Simulation summary

Experiment gives unstrained V (Im-3m) an electron–phonon coupling constant of 0.6 (empirical, from tunnelling or Tc measurements). PBEsol predicts that V (Im-3m) (-0.5% biaxial strain in the (001) plane) (remark: doubtful) has an electron-phonon coupling constant λ of 1.542. Experimentally, unstrained Mo (bcc, Im-3m) has an electron–phonon coupling constant of 0.41 (by McMillan's formula, from McMillan equation with mu* = 0.13). r2SCAN gives molybdenum (Im-3m, #229) (+4.5% [001]/[110] shear strain) an electron-phonon coupling constant λ of 0.426 and a 300 K electron mean free path of 13.04 nm.